Al1 Au1 Sr2 in R3m, rhombohedral
functional: MACE-MPA-0 (machine-learned potential)
lowest zone-centre optic mode frequency (negative when imaginary): 64.06 cm⁻¹

ZnGa2GeO6 in R3
functional: SevenNet-l3i5+D3(BJ) (machine-learned potential)
remark: without LO-TO splitting
maximum zone-center phonon frequency (no LO-TO splitting): 663 cm⁻¹

Ag2 Pt6 Zn1 in Fmmm, orthorhombic, +3.6% biaxial strain in the (001) plane
functional: PET-OMAD-S (machine-learned potential)
volume per atom: 15.4 Å^3/atom

I4 Rb2 S1 in I4/mmm, tetragonal
functional: HSE06
B0: 7 GPa

Ba3 Ir1 O6 in C2/m, monoclinic, +1.2% biaxial strain in the (010) plane
functional: MACE-MPA-0 (machine-learned potential)
E_strained − E_unstrained: 1.728 meV per atom
average in-plane normal stress (+ tensile, − compressive): 1.288 GPa

C10 Hg1 Mn2 O10 in P-1, triclinic
functional: r2SCAN+rVV10
ΔHf: -0.78 eV per atom

Au2 Bi1 In1 Ni1 in P3m1, trigonal, on the lattice of PdAu2InBi
functional: r2SCAN
density of electronic states g(E) within roughly 0.2 eV on either side of the Fermi level: 0.543 states/eV per atom

Ag2 Co1 La4 in C2/m, monoclinic, at 6 GPa
functional: PBEsol
lattice parameter a: 11.14 Å
cell parameter along the b axis: 4.989 Å
cell parameter along the c axis: 6.229 Å
crystal density: 8.534 g/cm3
nearest-neighbor distance averaged over all atoms: 2.640 Å
shortest Co–neighbor distance in the first coordination shell: 2.514 Å